Calculated properties

B2GP-PLYP-D3(BJ)//ωB97X-D3(BJ) gives the gas-phase ion-pair formation e⁻ + SiCl(OEt) → SiCl⁻ + OEt⁺ (rearranged) + e⁻ (remark: not checked against measurements) a thermodynamic energy threshold E_thr at 0 K of 9.93 eV. PBE0-D3(BJ)//ωB97X-D3(BJ) predicts that the gas-phase ion-pair formation e⁻ + MoCl3(PMe3)2 → MoCl2(PMe3)2⁺ + Cl⁻ + e⁻ (remark: not checked against measurements; a ground state's spin is unsure) has a thermodynamic energy threshold E_thr at 0 K of 5.96 eV. CCSD(T)//ωB97X-D3(BJ) predicts that the gas-phase dissociative ionization e⁻ + SiH2(OEt) → SiH2⁺ + OEt + 2 e⁻ (remark: not checked against measurements; a structure keeps a stray imaginary mode) has a thermodynamic energy threshold E_thr at 0 K of 12.83 eV. PBE0-D3(BJ)//ωB97X-D3(BJ) gives the gas-phase dissociative ionization e⁻ + WO2F → WO2⁺ + F + 2 e⁻ (remark: not checked against measurements) a thermodynamic energy threshold E_thr at 0 K of 14.91 eV. ωB97M-V//ωB97X-D3(BJ) predicts that the Ir(CO)⁺ + SiH3 + 2e⁻ channel in electron ionization of gas-phase Ir(SiH3)(CO) (remark: not checked against measurements; unsure, as CCSD(T) disagrees; includes a large, rough spin-orbit shift) has a thermodynamic energy threshold E_thr at 0 K of 11.12 eV. ωB97M-V//ωB97X-D3(BJ) gives the gas-phase dissociative ionization e⁻ + GaMe2(acac) → GaMe2 + acac⁺ (rearranged) + 2 e⁻ (acac: acetylacetonato) (remark: not checked against measurements) a thermodynamic energy threshold E_thr at 0 K of 12.95 eV. r2SCAN-D4//ωB97X-D3(BJ) predicts that the gas-phase electron-impact dissociative ionization FCN + e⁻ → F⁺ + CN + 2e⁻ (parent molecule: cyanogen fluoride) has a thermodynamic energy threshold E_thr at 0 K of 22.82 eV. r2SCAN-D4//ωB97X-D3(BJ) predicts that the gas-phase EI fragmentation InOCl + e⁻ → [InO]⁺ (ion–neutral complex) + Cl + 2e⁻ (remark: not checked against measurements) has a thermodynamic energy threshold E_thr at 0 K of 12.45 eV. B2GP-PLYP-D3(BJ)//ωB97X-D3(BJ) gives dissociative electron attachment to gas-phase TeOBr yielding Br⁻ and TeO (remark: not checked against measurements) a thermodynamic energy threshold E_thr at 0 K of -1.31 eV. ωB97M-V//ωB97X-D3(BJ) predicts that the gas-phase dissociative ionization e⁻ + AlMe3(py) → AlMe3⁺ + pyridine + 2 e⁻ (py: pyridine) (remark: not checked against measurements) has a thermodynamic energy threshold E_thr at 0 K of 9.98 eV. PBE0-D3(BJ)//ωB97X-D3(BJ) predicts that the gas-phase dissociative electron attachment e⁻ + GaHF2 → GaHF + F⁻ (remark: not checked against measurements) has a thermodynamic energy threshold E_thr at 0 K of 2.05 eV. B2GP-PLYP-D3(BJ)//ωB97X-D3(BJ) predicts that the gas-phase electron-impact dissociative ionization GeCl2(PH3) + e⁻ → PH3⁺ + GeCl2 + 2e⁻ (remark: not checked against measurements) has a thermodynamic energy threshold E_thr at 0 K of 10.13 eV. PBE0-D3(BJ)//ωB97X-D3(BJ) predicts that the gas-phase ion-pair dissociation e⁻ + MoBr(CO)2 → Mo(CO)2⁺ + Br⁻ + e⁻ (remark: not checked against measurements; a ground state's spin is unsure) has a thermodynamic energy threshold E_thr at 0 K of 7.56 eV. PBE0-D3(BJ)//ωB97X-D3(BJ) gives the gas-phase ion-pair formation e⁻ + TiCl3(OAc) → TiCl2(OAc)⁺ + Cl⁻ + e⁻ (remark: not checked against measurements) a thermodynamic energy threshold E_thr at 0 K of 7.60 eV. PBE0-D3(BJ)//ωB97X-D3(BJ) gives the gas-phase dissociative electron attachment e⁻ + MoO2I2 → MoO2I + I⁻ (remark: not checked against measurements) a thermodynamic energy threshold E_thr at 0 K of -0.04 eV. r2SCAN-D4//ωB97X-D3(BJ) gives dissociative electron attachment to gas-phase CCl2BrI yielding I⁻ and CCl2Br (remark: not checked against measurements) a thermodynamic energy threshold E_thr at 0 K of -1.58 eV. ωB97M-V//ωB97X-D3(BJ) gives the gas-phase dissociative electron attachment e⁻ + dmap → (CH3)2NCH2CHO + CH3⁻ (parent molecule: 1-dimethylamino-2-propoxyl radical) (remark: not checked against measurements) a thermodynamic energy threshold E_thr at 0 K of 0.39 eV. B2GP-PLYP-D3(BJ)//ωB97X-D3(BJ) gives the gas-phase DI channel e⁻ + ClCO → 2e⁻ + CCl⁺ + O (remark: not checked against measurements) a thermodynamic energy threshold E_thr at 0 K of 16.11 eV. ωB97M-V//ωB97X-D3(BJ) gives the gas-phase dissociative ionization e⁻ + SF3Cl → SF3⁺ + Cl + 2 e⁻ (remark: not checked against measurements) a thermodynamic energy threshold E_thr at 0 K of 10.67 eV. B2GP-PLYP-D3(BJ)//ωB97X-D3(BJ) gives the gas-phase dissociative electron attachment e⁻ + SiMe2(OSiMe3)2 → CH3Si(O)(CH3)OSi(CH3)3 + SiMe3⁻ (parent molecule: octamethyltrisiloxane) (remark: not checked against measurements) a thermodynamic energy threshold E_thr at 0 K of 5.19 eV. ωB97M-V//ωB97X-D3(BJ) predicts that dissociative electron attachment to gas-phase SO2H2 yielding H⁻ and HSO2 (remark: not checked against measurements) has a thermodynamic energy threshold E_thr at 0 K of 2.17 eV. CCSD(T)//ωB97X-D3(BJ) predicts that the gas-phase dissociative ionization e⁻ + Mg(NH2)(OiPr) → Mg(OiPr) + NH2⁺ + 2 e⁻ (remark: not checked against measurements) has a thermodynamic energy threshold E_thr at 0 K of 14.70 eV. PBE0-D3(BJ)//ωB97X-D3(BJ) gives the gas-phase ion-pair formation e⁻ + CH3OO → O2⁻ + CH3⁺ + e⁻ (parent molecule: methylperoxyl radical) (remark: not checked against measurements) a thermodynamic energy threshold E_thr at 0 K of 10.98 eV. ωB97M-V//ωB97X-D3(BJ) predicts that the gas-phase dissociative ionization e⁻ + Ga(OH)3 → Ga(OH)2⁺ + OH + 2 e⁻ (remark: not checked against measurements) has a thermodynamic energy threshold E_thr at 0 K of 12.06 eV.